Computed values

compound; case; method; remark; result
amorphous indium-zinc oxide (2:1 In:Zn); O atom (neighbours Zn at 1.94 Å (which has 4 O), Zn at 1.95 Å (4 O), In at 2.08 Å (5 O)), quenched structure 7, no defects, broadening of 1 eV, energy axis shifted so the ZnO peak matches experiment; r²SCAN with half a core hole; "such values missed their lab check; a learned potential made the glass"; "photon energy at which the O K-edge absorption cross section first reaches 0.25 Mb 531.15 eV; center of mass of the O K-edge XAS spectrum between 528 and 548 eV 538.56 eV; O K-edge XAS peak position (1st of 3 peaks) 533.9 eV; O K-edge absorption peak energy (2nd of 3 peaks) 538.2 eV; position of the 3rd of 3 oxygen K-edge X-ray absorption peaks 547.0 eV"
non-crystalline In–Ga–Zn oxide with [In]:[Ga]:[Zn] = 2:3:1; O atom (neighbours Ga at 1.85 Å (which has 4 O), Ga at 1.86 Å (4 O), Zn at 2.01 Å (4 O)), quenched structure 5, no defects, broadening of 1 eV, energy axis shifted so the ZnO peak matches experiment; r²SCAN with half a core hole; "such values missed their lab check; a learned potential made the glass"; "photon energy at which the O K-edge absorption cross section first reaches 0.25 Mb 532.55 eV; center of mass of the O K-edge XAS spectrum between 528 and 548 eV 539.14 eV; O K-edge XAS peak position (1st of 3 peaks) 535.8 eV; O K-edge absorption peak energy (2nd of 3 peaks) 537.4 eV; position of the 3rd of 3 oxygen K-edge X-ray absorption peaks 547.0 eV"
amorphous indium-gallium oxide (2:1 In:Ga); "O atom (neighbours Ga at 1.91 Å (which has 5 O), In at 2.04 Å (5 O), In at 2.07 Å (5 O); 3.92 Å from the defect) at an O vacancy (charge +2; the missing O was bonded to 3 In and 1 Ga; nearest metals Ga at 1.8 Å, In at 2.1 Å, In at 2.1 Å, In at 2.6 Å and Ga at 3.8 Å), broadened by 1 eV, energy scale aligned to the experimental peak of ZnO"; r²SCAN with a full core hole; "such values missed their lab check; a learned potential made the glass; includes a lasting rearrangement of the glass"; "photon energy at which the O K-edge absorption cross section first reaches 0.25 Mb 531.68 eV; center of mass of the O K-edge XAS spectrum between 528 and 548 eV 538.55 eV; O K-edge XAS peak position (1st of 4 peaks) 534.1 eV; O K-edge absorption peak energy (2nd of 4 peaks) 537.2 eV; position of the 3rd of 4 oxygen K-edge X-ray absorption peaks 539.8 eV; O K-edge NEXAFS peak position (4th of 4) 544.2 eV"
a-InGaZnO4 (cooling rate 270 K/ps); O atom (of those within 4 Å) whose 1s level changes most at an O vacancy (charge +2); r²SCAN with half a core hole; "such values missed their lab check; a learned potential made the glass; some sites aren't minima in HSE06; some sites include a lasting rearrangement of the glass"; "photon energy at which the O K-edge absorption cross-section rises to 0.25 Mb (mean of 34 sites, 1 eV broadening, calibrated on the experimental ZnO peak) 531.85 eV; 34-site minimum of the O K-shell photoabsorption threshold Eth (0.25 Mb crossing, 1 eV smearing, calibrated to the experimental ZnO peak position) 530.31 eV; maximum O K-edge absorption onset over 34 sites (cross-section threshold 0.25 Mb, 1 eV broadening, calibrated to the measured ZnO peak) 532.87 eV; 1σ width of the distribution of O K-edge absorption onset energies over 34 sites 0.66 eV; O K-edge absorption onset averaged over the 4 sites bonded to 2 In and 1 Ga (0.25 Mb threshold, 1 eV broadening, calibrated to the measured ZnO peak) 531.21 eV; O K-edge absorption onset averaged over the 3 sites bonded to 2 In and 2 Zn (0.25 Mb threshold, 1 eV broadening, calibrated to the measured ZnO peak) 531.66 eV"
amorphous gallium-zinc oxide (1:1 Ga:Zn); "O atom (neighbours Ga at 1.92 Å (which has 4 O), Zn at 2.00 Å (4 O), Zn at 2.01 Å (4 O), Zn at 2.15 Å (4 O); 3.04 Å from the defect) at an O vacancy (charge 0; the missing O was bonded to 2 Ga and 1 Zn; nearest metals Ga at 1.7 Å, Zn at 1.9 Å, Ga at 2.9 Å, Ga at 3.0 Å and Ga at 3.6 Å), broadened by 1 eV, energy scale aligned to the experimental peak of ZnO"; LAK with a full core hole on r²SCAN geometries; "such values missed their lab check; a learned potential made the glass; includes a lasting rearrangement of the glass"; "photon energy at which the O K-edge absorption cross section first reaches 0.25 Mb 532.40 eV; center of mass of the O K-edge XAS spectrum between 528 and 548 eV 538.37 eV; O K-edge XAS peak position (1st of 3 peaks) 533.6 eV; O K-edge absorption peak energy (2nd of 3 peaks) 535.0 eV; position of the 3rd of 3 oxygen K-edge X-ray absorption peaks 545.7 eV"
non-crystalline In–Ga–Zn oxide with [In]:[Ga]:[Zn] = 2:1:3; O atom (neighbours Ga at 1.86 Å (which has 4 O), Zn at 1.99 Å (4 O), Zn at 2.09 Å (4 O), In at 2.18 Å (6 O)), quenched structure 7, no defects, broadening of 1 eV, energy axis shifted so the ZnO peak matches experiment; LAK with a full core hole on r²SCAN geometries; "such values missed their lab check; a learned potential made the glass"; "photon energy at which the O K-edge absorption cross section first reaches 0.25 Mb 532.72 eV; center of mass of the O K-edge XAS spectrum between 528 and 548 eV 538.19 eV; photon energy at the only peak of the oxygen K-edge X-ray absorption spectrum 535.0 eV"